DFT results

We ran rev-vdW-DF2 on the band of the symmetric C-H stretch of CH2 bonded to C and Zn (one mode per cell) at the reacting site after the step Hf-O-H* + ZnEt2 → Hf-O-ZnEt* + C2H6 (earlier: HfCl4 binds at O-H and loses Cl as HCl, then H2O replaces the grafted group's Cl with OH, releasing HCl (three times)) on Q³ α-cristobalite SiO2(101) surface (4.9 SiOH nm⁻²) (simulation cell of 1.6 nm²) (remark: the product may have lower forms) and found that its average length of the bonds undergoing the stretching vibration is 1.103 Å.